1. substitutional Bi on the Ti site in amorphous Ti47N33O20, site average: RPBE on r2SCAN geometries (remark: not checked against measurements; a learned potential made the glass; only 1 site gave a value; sites were chosen for an easy hop of the host's atom) activation energy of the vacancy hop relative to Ti's own (barrier difference less binding) -0.56 eV
2. Zn on Ti's site in amorphous Ru50Ti50, mean over sites: RPBE on r2SCAN geometries (remark: the same calculation in r2SCAN missed its lab check; a learned potential made the glass; only 1 site gave a value; sites were chosen for an easy hop of the host's atom) activation energy of the vacancy hop relative to Ti's own (barrier difference less binding) -0.08 eV
3. substitutional Pd on the Ti site in amorphous Ti42Si8N50, site average: DFT-r2SCAN (remark: not checked against measurements; a learned potential made the glass; other atoms move most in some hops; some hops differ from the host atom's; only 2 sites gave a value; sites were chosen for an easy hop of the host's atom) activation energy of the vacancy hop relative to Ti's own (barrier difference less binding) 0.13 eV